First-principles data

Formula, Symmetry, System, Functional, Remark, Result, experimental value
ScO(OH)·H2O, Pmn21, -, r²SCAN+D4, -, mass density 2.15 g/cm^3, Sc(OH)3 (Im-3): density 2.65 g/cm³
Ba2LaInN, Cmcm, -, DFT-r2SCAN, -, mass density 5.35 g/cm^3; formation energy with respect to competing phases 107 meV atom⁻¹; crystal binding energy relative to isolated atoms 3.80 eV/atom; density of states at the Fermi level 0.96 per eV per atom, -
α-manganese sulfide, -, -, DFT-HSE06, -, largest atomic magnetic moment 4.43 μ_B; saturation magnetization 0.00 T; ferromagnetic stabilization energy relative to the lowest competing magnetic order -73 meV per magnetic atom, "ordered moment 5 μB (α, for Mn, low temperature, neutron diffraction)"
InI, Cmcm, -, an optimally tuned hybrid with spin-orbit coupling, -, calculated energy gap 1.57 eV, -
TlCu3Te3, Immm, -, r²SCAN+rVV10, -, magnetic moment 0.00 μ_B/atom, -
La7Cu, P-6m2, -, DFT-r2SCAN, -, volume 35.9 Å3/atom, -
pyrite-type rhodium ditelluride, -, -, "r²SCAN, for the best-conducting or the mean polarisation", above a zero of ε1 at 1.16 eV that is too damped to count, energy of the first plasmon for the polarisation of highest conductivity or averaged over polarisations 5.97 eV, -
CsRbSeO4, C2/m, -, DFT-r2SCAN, -, volume 20.6 Å3/atom, -
Ca2ScAsO6, C2/m, -, DFT-r2SCAN, -, mass density 4.38 g/cm^3; formation energy with respect to competing phases 46 meV atom⁻¹; crystal binding energy relative to isolated atoms 5.68 eV/atom, -
Cs2In2Sb2O7, P-3m1, gap: G0W0, the Bethe-Salpeter equation (on r²SCAN's bands), -, lowest singlet exciton binding energy from the Bethe–Salpeter equation 1.405 eV; splitting between the lowest singlet and the lowest bright exciton 0.000 meV; first bright exciton's total oscillator strength 2.04 per nm³; polarization-maximized oscillator strength of the lowest bright excitonic transition 3.1 per nm³; exciton singlet–triplet splitting 297.7 meV, -
perovskite praseodymium gallate, -, -, DFT-r2SCAN, -, high-frequency dielectric constant 4.52; frequency of the softest optical mode at the Brillouin-zone center 88 cm⁻¹; highest Γ-point phonon frequency including LO–TO splitting 701 cm⁻¹; mean polar phonon frequency 230 cm⁻¹, -
C4H5O2N3, P1, -, HSE06+D3, -, calculated minimum vertical gap between the valence and conduction bands 4.08 eV; mass density 1.64 g/cm^3; formation energy with respect to competing phases 114 meV atom⁻¹, -
sodium amide (NaNH2), Pmmn, -, r²SCAN+D3, -, formation energy -0.45 eV/atom, NaNH2 (Fddd): formation enthalpy -28.4 kcal/mol (298 K)
Ni3AuN, Pm-3m, -, DFT-r2SCAN, -, formation energy -0.04 eV/atom, -
Rb2NbOCl5, I4mm, -, DFT-HSE06, -, calculated energy gap 3.28 eV, -
LiCa4(BO3)3, Cc, -, DFT-HSE06, -, calculated minimum vertical gap between the valence and conduction bands 5.99 eV, -
LaCo2Ge2, I4/mmm, -, DFT-r2SCAN, -, mass density 7.70 g/cm^3; formation energy with respect to competing phases -13 meV atom⁻¹; crystal binding energy relative to isolated atoms 4.77 eV/atom; density of states at the Fermi level 0.64 per eV per atom, -
InSbTe, P3m1, -, DFT-PBE, -, formation energy -0.01 eV/atom, -
Y2VO4(PO4), I-4m2, -, DFT-r2SCAN, -, calculated energy gap 3.43 eV, -
ordered K0.25Na1.75BeI4, Pm, -, r²SCAN+rVV10, -, dn_avg/dP 43.96 10⁻³ per GPa; highest photoelastic stress coefficient 20 per TPa; maximum M2 (longitudinal acoustic mode) 68.49 10⁻¹⁵ s³/kg; maximum Brillouin figure of merit n⁷p²/(ρv) 337.1 10⁻⁹ m² s/kg, -
MgAl3Te4I, P3m1, -, "r²SCAN+rVV10, without spin-orbit coupling", -, conduction-band effective mass 0.42 m₀, -
NaGe2N3, Cmc21, -, DFT-r2SCAN, -, highest hole effective mass in any crystal direction 6.06 m₀; energy separation to the next band at the valence band maximum 0.05 eV; smallest vertical gap to the next band up among states near the conduction band edge 1.82 eV; smallest separation ΔE_min to the next band for near-edge hole states 0.00 eV, -
Fe2CuGe, P4/mmm, -, DFT-r2SCAN, -, volume 12.3 Å3/atom, -
Zr3CdN, Pm-3m, -, r²SCAN+rVV10, -, formation energy -0.93 eV/atom, -